When a N(O)-Ti(Hf) pair in HfSiO4 [I41/amd] (charge 0, spin 1/2, about Cs symmetry, nucleus: Hf with 7 O at 2.10 to 2.28 Å and 1 N at 2.31 Å, 2.31 Å from the atom with the most spin) is calculated with PBEsol on HSE06 geometries, the local spin population from Voronoi analysis is -0.009 electrons.